Computed values

compound & symmetry & system & functional & remark & result \\
\hline
BaLaAu4 & I-4m2 & - & MS1 & - & DOS within ~0.2 eV of E_F 0.551 states/eV per atom \\
Sc-Ir-Ga compound ScIrGa & #62 & (100)-oriented surface, 9.5 Å thin film & PBEsol & - & DOS within ~0.2 eV of E_F 0.652 states/eV per atom \\
La3MnGaS7 & P63 & As substituting for S (site 1 of 3), 1 in 14 & BEEF-vdW & not the ground state; doubtful: it includes the strain energy of another functional's geometry & substitution energy 2.81 eV \\
Ge4C & - & (11-20) film, about 7 Å thick ({110} on the underlying cubic axes) & GAM & - & DOS within ~0.2 eV of E_F 0.362 states/eV per atom \\